Calculated properties

Task: estimate the BLYP result for Ba3S4SrTe4Zr2 (Amm2) (remark: doubtful: it includes the strain energy of another functional's geometry).
Answer: energy relative to the composition-weighted average of Ba2ZrS2Te2 and Sr2ZrS2Te2 in their I4/mmm forms 3.345 meV/atom